DFT results

DFT (r2SCAN) predicts that NaRhP [P4/nmm] (no spin) has a ΔHf of -0.7 eV atom⁻¹. In the lab, PbLuCuS3 (phase not stated) shows a density of 7.124 g/cm³ (orthorhombic, calculated from X-ray cell). r2SCAN+rVV10 predicts that PbLuCuS3 [P21/m] has a density of 6.97 g/cm³, an energy above the lowest-energy combination of other phases of 21 meV per atom and an E_coh of 4.78 eV atom⁻¹.